Simulation summary

Ba₂Pr₇P₆ [R3̄m] by r²SCAN+rVV10 -> formation enthalpy -1.40 eV/atom
Li₂Ag₄Te₃ [P2₁/c] by r²SCAN+D4 -> formation enthalpy -0.39 eV/atom
Gd₂C [P3̄m1] by DFT-r2SCAN -> formation enthalpy -0.30 eV/atom
Pr23Os7Tl4 [P63mc] by DFT-r2SCAN -> formation enthalpy -0.20 eV/atom
FeNiSb₆ [Pn3̄] by DFT-r2SCAN -> formation enthalpy -0.08 eV/atom
ZnSnO₂ [Cmc2₁] by r²SCAN+rVV10 -> formation enthalpy -1.49 eV/atom
SrBe₂B [Cmmm] by r²SCAN+rVV10 -> formation enthalpy 0.15 eV/atom
MgCrTe2 [P-3m1] by DFT-r2SCAN -> formation enthalpy -0.63 eV/atom
Ba₂Hg(BO₃)₂ [C2/m] by r²SCAN0 -> formation enthalpy -2.49 eV/atom
CdMnO2 [R-3m] by r²SCAN+U -> formation enthalpy -1.63 eV/atom
VS [Pmmn] by DFT-r2SCAN -> formation enthalpy -1.21 eV/atom [measured: VS (B8, P63/mmc): formation enthalpy = -188 kJ/mol (298 K)]
Yb₂Au₃Al₅ [Cmc2₁] by DFT-r2SCAN -> formation enthalpy -0.66 eV/atom